## monoclinic Ga5N2Sb2As (No. 5)
MACE-MPA-0 (machine-learned potential) results
shear sound speed (polycrystalline): 2.090 km/s
elastic Debye temperature θD: 256.2 K

## monoclinic Ta3NbN4 (No. 5)
SevenNet-0 (machine-learned potential) results
shear sound speed (polycrystalline): 3.362 km/s
elastic Debye temperature θD: 503.0 K

## Mg3ZnS2O2 (Cmmm)
BLYP+D3 results
shear sound speed (polycrystalline): 4.092 km/s
elastic Debye temperature θD: 554.3 K

## orthorhombic Zn2TeSe (No. 26)
PBEsol results
shear sound speed (polycrystalline): 2.133 km/s
elastic Debye temperature θD: 242.5 K

## Ta3NbP4 (C2)
PBE results
shear sound speed (polycrystalline): 3.496 km/s
elastic Debye temperature θD: 459.4 K

## orthorhombic SrCa5SnGeO2 (No. 38)
SevenNet-0 (machine-learned potential) results
shear sound speed (polycrystalline): 2.853 km/s
elastic Debye temperature θD: 332.6 K

## tetragonal Sc8AlInN10 (No. 83)
MACE-MPA-0 (machine-learned potential) results
shear sound speed (polycrystalline): 5.559 km/s
elastic Debye temperature θD: 814.9 K

## monoclinic KNa5Sb2O8 (No. 3)
MACE-MPA-0+D3(BJ) (machine-learned potential) results
shear sound speed (polycrystalline): 3.024 km/s
elastic Debye temperature θD: 427.3 K

## Mg8Te3SSe4 (R-3m)
PBEsol results
shear sound speed (polycrystalline): 2.993 km/s
elastic Debye temperature θD: 352.4 K

## monoclinic Sn2MoWO10 (No. 6)
PBEsol results
shear sound speed (polycrystalline): 1.516 km/s
elastic Debye temperature θD: 198.9 K

## monoclinic Ti4Ni4SiGe3 (No. 6)
SevenNet-l3i5 (machine-learned potential) results
shear sound speed (polycrystalline): 2.925 km/s
elastic Debye temperature θD: 407.3 K

## monoclinic NiCu2Au (No. 10)
PET-OMat-S (machine-learned potential) results
shear sound speed (polycrystalline): 2.008 km/s
elastic Debye temperature θD: 284.8 K

## NaLi3Nb4O12 (R3)
SevenNet-l3i5 (machine-learned potential) results
shear sound speed (polycrystalline): 2.939 km/s
elastic Debye temperature θD: 433.7 K

## rhombohedral Cs12O2Br5Cl3 (No. 155)
SevenNet-0 (machine-learned potential) results
shear sound speed (polycrystalline): 1.139 km/s
elastic Debye temperature θD: 107.3 K

## CaZn4Pd (Cmmm)
PET-OMat-S (machine-learned potential) results
shear sound speed (polycrystalline): 2.321 km/s
elastic Debye temperature θD: 295.3 K

## Na2TaNbO6 (R3)
SevenNet-0 (machine-learned potential) results
shear sound speed (polycrystalline): 3.038 km/s
elastic Debye temperature θD: 436.6 K

## orthorhombic Y2Sc4AlGaN8 (No. 65)
PBEsol results
shear sound speed (polycrystalline): 5.067 km/s
elastic Debye temperature θD: 739.1 K

## cubic Hf3ZrN4 (No. 221)
PET-OMAD-S (machine-learned potential) results
shear sound speed (polycrystalline): 3.534 km/s
elastic Debye temperature θD: 518.3 K

## Mg2SnZn9O12 (P31m)
MACE-MPA-0 (machine-learned potential) results
shear sound speed (polycrystalline): 2.196 km/s
elastic Debye temperature θD: 315.7 K

## cubic CsK3F4 (No. 221)
PET-MAD-S 1.6 (machine-learned potential) results
shear sound speed (polycrystalline): 2.333 km/s
elastic Debye temperature θD: 278.7 K

## monoclinic Ca4SnPbO8 (No. 10)
PBE results
shear sound speed (polycrystalline): 3.289 km/s
elastic Debye temperature θD: 453.9 K

## GeSc2SeS3 (Imm2)
PET-OMAD-S (machine-learned potential) results
shear sound speed (polycrystalline): 3.179 km/s
elastic Debye temperature θD: 383.1 K

## tetragonal NaTlGa2Te4 (No. 97)
r2SCAN results
shear sound speed (polycrystalline): 1.536 km/s
elastic Debye temperature θD: 163.1 K

## tetragonal Ti2Ru2IrRhAl2 (No. 107)
r2SCAN results
shear sound speed (polycrystalline): 3.501 km/s
elastic Debye temperature θD: 482.5 K

## Al2InN3 (Cmc21)
PBE results
shear sound speed (polycrystalline): 4.450 km/s
elastic Debye temperature θD: 640.5 K

## orthorhombic Pb2HfZrS6 (No. 26)
PET-OMAD-S+D3(BJ) (machine-learned potential) results
shear sound speed (polycrystalline): 2.050 km/s
elastic Debye temperature θD: 243.3 K

## rhombohedral Ba8HfZrO12 (No. 148)
SevenNet-0 (machine-learned potential) results
shear sound speed (polycrystalline): 2.433 km/s
elastic Debye temperature θD: 302.4 K

## rhombohedral Li9PN2 (No. 166)
PBEsol results
shear sound speed (polycrystalline): 4.217 km/s
elastic Debye temperature θD: 587.5 K

## tetragonal Th8Cd3Cu (No. 89)
SevenNet-0 (machine-learned potential) results
shear sound speed (polycrystalline): 1.042 km/s
elastic Debye temperature θD: 114.5 K

## orthorhombic Sn2SiGeO8 (No. 71)
SevenNet-0 (machine-learned potential) results
shear sound speed (polycrystalline): 4.209 km/s
elastic Debye temperature θD: 634.4 K

## orthorhombic LuAlTa2O8 (No. 71)
PBEsol results
shear sound speed (polycrystalline): 3.342 km/s
elastic Debye temperature θD: 491.7 K

## monoclinic Cd2AsP3 (No. 5)
PBEsol results
shear sound speed (polycrystalline): 2.313 km/s
elastic Debye temperature θD: 272.5 K